Calculated properties

HISS run on hydrogen interstitial near the interface between monoclinic HfO2(001) and amorphous SiO2, depth of 4.4 Å in amorphous SiO2 from interface 2, 1 O neighbor(s) in charge state +1, 1 Si neighbor(s) in charge state -1 (remark: one site in one model; its depth differs with its charge; the same calculation in HSE06 missed its lab check) finished: CTL (+1/-1) relative to the m-HfO2 VBM = 4.29 eV